Calculations on SrPtIn [Pnma] (r2SCAN-optimized geometry with lattice parameters b < a < c) with r²SCAN with spin–orbit coupling yield an average Fermi velocity of 5.25 ×10⁵ m/s. Calculations on L12 NaPb<sub>3</sub> (relaxed using the r2SCAN functional) with LAK yield an average Fermi velocity of 10.8 ×10⁵ m/s. With PBEsol, we obtain for CaAuIn<sub>2</sub> [Cmcm] (r2SCAN-optimized geometry with lattice parameters a < c < b) an average Fermi velocity of 8.26 ×10⁵ m/s. With LAK, we obtain for CaNiGa<sub>2</sub> [Cmcm] (r2SCAN-optimized geometry with lattice parameters a < c < b) an average Fermi velocity of 6.64 ×10⁵ m/s. With HSE06, we obtain for Ru<sub>2</sub>P [Pnma] (r2SCAN-optimized geometry with lattice parameters b < a < c) an average Fermi velocity of 3.13 ×10⁵ m/s. Calculations on Mo<sub>2</sub>RuB<sub>2</sub> [Pnnm] (DFT-r2SCAN optimised structure, c<sub>0</sub> < a<sub>0</sub> < b<sub>0</sub>) with r²SCAN yield an average Fermi velocity of 3.21 ×10⁵ m/s. Calculations on LaCu<sub>2</sub>Si<sub>2</sub> [I4/mmm] (relaxed using the r2SCAN functional) with LAK yield an average Fermi velocity of 7.85 ×10⁵ m/s. With LAK, we obtain for YCu<sub>4</sub>In [F-43m] (relaxed using the r2SCAN functional) (remark: its Fermi surface is small, so slight doping could change this greatly) an average Fermi velocity of 4.03 ×10⁵ m/s. Calculations on Ca<sub>5</sub>Si<sub>3</sub> [I4/mcm] (relaxed using the r2SCAN functional) with PBEsol (remark: the structure isn't fully relaxed) yield an average Fermi velocity of 2.09 ×10⁵ m/s. With r²SCAN, we obtain for Pt<sub>2</sub>Al [Pnma] (r2SCAN-optimized geometry with lattice parameters b < a < c) an average Fermi velocity of 5.65 ×10⁵ m/s. With LAK, we obtain for famatinite Cu3SbS4 [I-42m] (r2SCAN structure) (remark: its Fermi surface is small, so slight doping could change this greatly; it has a gap, or nearly one, in some functional, so may be no metal) an average Fermi velocity of 2.11 ×10⁵ m/s. With LAK, we obtain for BaPd<sub>2</sub>P<sub>4</sub> [I4/mmm] (relaxed using the r2SCAN functional) an average Fermi velocity of 5.08 ×10⁵ m/s. Calculations on Ba5Al5Pb [P-6m2] (r2SCAN structure) with HSE06 yield an average Fermi velocity of 5.80 ×10⁵ m/s. With HSE06, we obtain for Pt5TlAs [P4/mmm] (r2SCAN structure) an average Fermi velocity of 8.87 ×10⁵ m/s. Calculations on Na<sub>2</sub>Au [I4/mcm] (relaxed using the r2SCAN functional) with LAK yield an average Fermi velocity of 11.3 ×10⁵ m/s. With r²SCAN with spin–orbit coupling, we obtain for YAlSi [Cmcm] (r2SCAN structure, axes a < c < b) an average Fermi velocity of 7.42 ×10⁵ m/s.